Simulation summary

At the DFT-HSE06 level, a neutral V_Zn center in Hf₂CuZn₆ (space group P3̄m1) (27-atom supercell, elemental reference states) (remark: doubtful: it includes the strain energy of another functional's geometry) shows a formation enthalpy of 0.66 eV.